Simulation summary

Task: estimate the RPBE//r2SCAN+rVV10 result for the reaction In* + F* + Sn(acac)2(g) → In(acac)* + SnF(acac)(g) at a top In atom (originally bonded to 3 O and 3 F) on In2O3(111) (bixbyite, Ia-3, fluorinated surface, 3.4 F/nm²) (1.78 nm² cell) (remark: not checked against measurements; a state may be metastable).
Answer: reaction energy of the ligand's uptake 0.17 eV

Q: What does r2SCAN+rVV10 give for Sc in place of Hf at the 180° domain wall on (100) in polar orthorhombic (Pca21) HfO2 (with the tetragonal pattern reversed and the polar layers in register, charge -1, defect at (0, 0, 0) of the non-polar parent's cell, one defect per 51 Å² of wall) (remark: not checked against measurements; uncorrected for its images' field, which can attract the wall)?
A: The binding energy to the wall (positive if they attract) is 0.074 eV and the size of its energy difference between the two domains is 0.000 eV.

Q: What does rev-vdW-DF2 give for CH2* → CH* + H* on the Si-terminated tetragonal MoSi2(112) surface?
A: The C-H distance in the transition state (breaking bond) is 1.66 Å, the magnitude of the transition state's imaginary frequency (rigid slab) is 897 cm-1, the net Bader charge on the adsorbate in the transition state is -1.65 e and the zero-point correction to the forward barrier is -0.15 eV.

Q: What does LAK on r2SCAN geometries give for an O atom (bonded to 2 In, 1 Ga and 1 Zn; 3.08 Å from the defect) at an O vacancy (charge 0; the missing O was bonded to 1 In, 1 Ga and 2 Zn; nearest metals In at 1.7 Å, Zn at 1.9 Å, Zn at 2.1 Å, Ga at 2.6 Å and In at 3.3 Å) in non-crystalline InGaZnO4 (remark: such values missed their lab check; a learned potential made the glass; the sign means little, as η is near 1)?
A: The quadrupole coupling C_Q of ¹⁷O is -2.03 MHz.

Task: estimate the DFT (r2SCAN) result for Zn on Si's site next to interstitial H in diamond cubic Si (Fd-3m) (charge -1, Cs symmetry, local vibrational mode: the 2nd highest of 2) (remark: less sure, as it changed much in a smaller cell).
Answer: isotope shift of the harmonic wavenumber (³⁰Si in place of ²⁸Si at a Si 1.50 Å from the defect's H) -2.6 cm-1

Q: What does r2SCAN-D4//ωB97X-D3(BJ) give for the gas-phase dissociative ionization e⁻ + CFBr3 → CBr3 + F⁺ + 2 e⁻?
A: The thermochemical threshold energy at 0 K is 21.84 eV.

Q: What does PBEsol + defect scattering theory give for Ti on Ag's site in Ag (Fm-3m) (remark: it's magnetic in only some functionals)?
A: The residual resistivity in the dilute limit is 12.7 μΩ cm per at.%.

Q: What does optB88-vdW//rev-vdW-DF2 give for the Langmuir-Hinshelwood step O* + C5H5* → OH* + cyclo[CCHCHCHCH]* on the (211) facet of Ir (remark: the same calculation in rev-vdW-DF2 missed its lab check)?
A: The activation barrier from the separately adsorbed reactants is 1.84 eV.

Task: estimate the r2SCAN with semicore states result for a Ga atom (bonded to 4 O at 1.81 to 1.87 Å) in amorphous indium gallium zinc oxide with an atomic ratio of In:Ga:Zn = 4:2:3 (defect-free, quenched sample 6) (remark: such values missed their lab check; a learned potential made the glass).
Answer: quadrupole coupling C_Q of ⁷¹Ga 13.5 MHz

Q: What does PBEsol on r2SCAN geometries give for the zinc interstitial (Zn(i)) in TiAlN2 (I41/amd, No. 141) (an ordered alloy) (remark: not checked against measurements)?
A: The solution energy (against bulk Zn) is 9.30 eV.

Q: What does r2SCAN-D4//ωB97X-D3(BJ) give for the removal of one hydrogen atom from an isolated SiHClBr2 molecule to leave SiClBr2 (remark: not checked against measurements)?
A: The bond dissociation energy at 0 K is 3.56 eV.

Q: What does DFT (PBEsol) give for In migration by the vacancy mechanism in C54 TiSi2 (Fddd) (path: the lowest for long-range travel along one line, on Ti's site, paired with a vacancy of Ti) (remark: a rival form or path lies close; not checked against measurements)?
A: The migration volume (positive if pressure raises the barrier) is 8.8 Å³, the slope of the migration barrier with tensile biaxial strain in the (001) plane is -152 meV/% and the slope of the migration barrier with tensile strain under uniaxial stress along [100] is -59 meV/%.

Task: estimate the r2SCAN+rVV10 result for Y:ZrO2 (polar Pca2_1, 12.5% cation substitution, dopants clustered on adjacent sites, compensating vacancies on 3.12% of O sites) (stress-free, Zr28Y4O62 cell) (remark: the polar phase is strongly distorted).
Answer: mean Bader charge of Y 2.24 e, mean Bader charge of Zr 2.68 e and mean Bader charge of O -1.36 e

Q: What does r2SCAN+rVV10//rev-vdW-DF2 give for *Ti(CH3)2 + *H → *Ti(CH3) + *CH4 on the mixed N/Ti-terminated TiN(100) surface (remark: this method puts whole depositions too far uphill)?
A: The reaction energy (each species adsorbed separately) is 0.55 eV.

Q: What does LAK ΔSCF on r2SCAN geometries give for a Ga atom (neighbours O at 1.82, 1.83 and 1.83 Å; H at 1.54 Å; nearest metal Ga at 2.87 Å; 1.54 Å from the defect) at an O vacancy holding two H (charge 0; as two H on metals; the missing O was bonded to 1 In and 2 Ga; nearest metals Ga at 1.9 Å, Ga at 2.0 Å, In at 2.3 Å, In at 3.2 Å and Ga at 3.2 Å) in amorphous indium-gallium oxide (3:1 In:Ga) (remark: not checked against measurements; a learned potential made the glass)?
A: The core-level Ga 2p binding-energy shift (relative to its element's mean in the defect-free film) is 0.15 eV.

Task: estimate the rev-vdW-DF2 result for W(OH) adsorbed on Si-terminated tetragonal WSi2(112).
Answer: shortest bond from adsorbate W to surface Si 2.50 Å, shortest bond from adsorbate W to surface W 3.24 Å, W-O bond length within the adsorbate 1.88 Å and O-H bond length within the adsorbate 0.97 Å